Calculated properties

An In atom (bonded to 6 O; 2.56 Å from the defect) at interstitial H (charge +1; as a hydroxyl; nearest metals Zn at 2.3 Å, Zn at 2.5 Å, In at 2.5 Å, In at 2.6 Å and In at 2.8 Å) in amorphous-phase InGaZnO4 was studied in r2SCAN meta-GGA (remark: not checked against measurements; a learned potential made the glass; without the cell's charged background, about 0.2 eV higher per unit of positive charge; with the core hole its sign may differ), where its initial-state In 1s binding-energy shift (relative to its element's mean in the defect-free film) equals -0.47 eV and its initial-state In 1s binding-energy shift (relative to the same atom without the defect) equals -0.21 eV.